{"compound": "V2W", "system": "slab cut parallel to the (10-10) plane, about 11 Å thick ({211} on the underlying cubic axes), with Nb for the outermost V", "method": "hybrid DFT (HSE06)", "workfunction [eV]": 3.38}
{"compound": "tetragonal Y5CuGa4", "space_group": "P4/mmm", "system": "(101) surface, 6.8 Å film", "method": "DFT (r2SCAN)", "workfunction [eV]": 3.57}
{"compound": "orthorhombic Hf2Pd2Au", "space_group": "Cmcm", "system": "(001) surface, 9.7 Å film", "method": "hybrid DFT (HSE06)", "workfunction [eV]": 4.19}
{"compound": "MoIr", "system": "slab cut parallel to the (110) plane, about 10 Å thick ({100} on the underlying cubic axes), with Rh for the outermost Ir", "method": "HSEsol", "workfunction [eV]": 4.44}
{"compound": "tetragonal Ta3B2", "space_group": "P4/mbm", "system": "(101) surface, 7.2 Å film", "method": "HSE12s", "workfunction [eV]": 3.81}
{"compound": "TaSn2Se6", "system": "2D sheet", "method": "hybrid DFT (HSE06)", "workfunction [eV]": 5.33}
{"compound": "orthorhombic NbMoPd4", "space_group": "Pmmm", "system": "(110) surface, 9.0 Å film", "method": "MS0", "workfunction [eV]": 4.81}
{"compound": "CoNi2Zn", "space_group": "R-3m", "system": "(10-10) surface, 4.3 Å film", "method": "DFT (r2SCAN)", "workfunction [eV]": 4.61}
{"compound": "VTaC2", "system": "slab cut parallel to the (100) plane, about 13 Å thick, with Cr for the outermost V", "method": "DFT (PBEsol)", "workfunction [eV]": 4.27}
{"compound": "cubic Sc2IrAg", "space_group": "Fm-3m", "system": "(110) surface, 6.9 Å film", "method": "DFT (PBEsol)", "workfunction [eV]": 3.89}
{"compound": "rhombohedral CuAl4", "space_group": "R-3m", "system": "(10-11) surface, 9.7 Å film", "method": "DFT (PBEsol)", "workfunction [eV]": 4.19}
{"compound": "orthorhombic CoZnSn", "space_group": "Ama2", "system": "(100) surface, 10.3 Å film", "method": "r²SCAN+rVV10", "workfunction [eV]": 4.62}